Simulation summary

Within PBEsol, Hg2Pb3S3Te2 (I-4m2, No. 119) (at the lattice parameters of Cd3Hg2S3Te2) is found to have a computed bandgap of 0.21 eV.

Within TASK, TaCdNO2 (P4mm, No. 99) is found to have a computed bandgap of 1.77 eV.

Within r2SCAN-L, NiCu3Ru2W2 (Cm, No. 8) is found to have a computed bandgap of 0.00 eV.

Within HSEsol, YSc2Al2N5 (R3m) is found to have a computed bandgap of 1.26 eV.

Within HSE06+D3(BJ), Ga4Se3S (P63mc) is found to have a computed bandgap of 1.98 eV.

Within PBEsol+DMFT, NiIr3 (R-3m, No. 166) is found to have a computed bandgap of 0.00 eV.

Within HISS+SOC, Bi2SbGaS6 (R3m) is found to have a computed bandgap of 0.83 eV.

NiSrTeO6 (P312, No. 149) was studied in DD-RSH-CAM, where its computed bandgap equals 4.36 eV.